{"formula": "HfZr4Ag", "sg": "P4/mmm", "case": "neutral C interstitial, 24-atom cell", "xc": "PBEsol", "density of states within about 0.4 eV of the Fermi energy [states/eV per atom]": 0.975}
{"formula": "orthorhombic YZn2Ga2", "sg": "Fmmm", "xc": "r2SCAN", "mean atomic volume [Å^3/atom]": 18}